Calculated properties

Q: What does r2SCAN give for neutral Si_Mg in cubic Mg4 O8 Si1 Sn1 (#216) (pure-element reservoirs, 28-atom supercell) (remark: doubtful)?
A: The E_form is 4.77 eV.

Q: What does PBE give for the orthorhombic Cd1 O2 Zn1 (010) surface (#26) (12.1 Å slab)?
A: The surface energy per unit area is 0.74 J/m².